Calculated properties

Hg<sub>3</sub>Te<sub>2</sub>Cl<sub>2</sub> (I2<sub>1</sub>3) | r²SCAN+rVV10, with faces that a learned potential relaxed and DFT didn't | formation energy of a 5 nm particle, from slabs that a learned potential relaxed and DFT didn't -0.469 eV per atom